DFT results

According to r2SCAN, Rh4Zn2SnSi [P4/mmm] has a number of 4d electrons per rhodium atom in filled states of 8.6, a rhodium 4d band centre (filled states only, Fermi level at zero) of -2.87 eV, a number of 3d electrons per zinc atom in filled states of 10, a zinc 3d band centre (filled states only, Fermi level at zero) of -7.67 eV, a number of 5s electrons per tin atom in filled states of 1.3 and a tin 5s band centre (filled states only, Fermi level at zero) of -8.92 eV.
According to r2SCAN, LiCeAgSe3 [P21/m] has an electron DOS effective mass of 25 m₀, an effective conduction band density of states (300 K) of 3.1e+21 cm⁻³, an energy separation between the two lowest conduction bands of 0.00 eV, a hole effective mass m$_{p}$* of 0.46 m₀, a valence band DOS mass of 0.57 m₀ and an effective valence band density of states (300 K) of 1.1e+19 cm⁻³.